At the hybrid DFT (HSE06) level, Li4MgSeS2 (R3m) shows a calculated minimum direct band gap of 4.38 eV, a ρ of 2.46 g/cm^3 and an energy above the lowest-energy combination of other phases of 29 meV atom⁻¹.

According to DFT (r2SCAN), RbZn2AsTe (I4mm) has a r2SCAN electronic dielectric constant of 7.09.